{"compound": "TaNbSi2P2", "space_group": "P4mm, No. 99", "method": "GGA-PBEsol", "bulk resistivity at room temperature [μΩ cm]": 43.9}
{"compound": "Pt2Ga2Al", "space_group": "P-3m1", "system": "on the lattice of Ni2Ga2Al", "method": "r²SCAN", "bulk resistivity at room temperature [μΩ cm]": 4.8}
{"compound": "Ta4InGeN2", "space_group": "P-6m2, No. 187", "system": "at the lattice parameters of V4InGeN2", "method": "GGA-PBEsol", "bulk resistivity at room temperature [μΩ cm]": 31.0}
{"compound": "W3NbC4", "space_group": "Amm2", "method": "GGA-PBEsol", "bulk resistivity at room temperature [μΩ cm]": 15.2}